{"formula": "matlockite (PbFCl)", "sg": "P4/nmm", "case": "-4.5% uniaxial strain along [001], other dimensions held", "xc": "PET-OMAD-S (machine-learned potential)", "strain energy Es [meV atom⁻¹]": 9.817, "σ (uniaxial, tension positive) [GPa]": -3.776}
{"formula": "Mo3ReS4Se4", "sg": "P3m1", "case": "-2.25% biaxial strain in the (0001) plane, other dimensions held", "xc": "PBE+D3(BJ)", "mean distance to the closest neighbouring atom [Å]": 2.440, "shortest bond length from Se to its first coordination sphere [Å]": 2.504, "maximum first-shell bond length around selenium [Å]": 2.512}
{"formula": "WPF", "sg": "P-6m2, hexagonal", "case": "at 1 GPa", "xc": "PBE+D3(BJ)", "a-axis lattice constant [Å]": 2.803, "lattice constant c [Å]": 12.72, "theoretical density [g/cc]": 8.967, "mean distance to the closest neighbouring atom [Å]": 2.412, "⟨d⟩ from the F site to its 3 NNs [Å]": 2.299}
{"formula": "Ga4S3Te3", "sg": "C2/m", "case": "at 3 GPa", "xc": "r2SCAN+D3(BJ)", "DOS within ~0.2 eV of EF [states/eV per atom]": 0.217}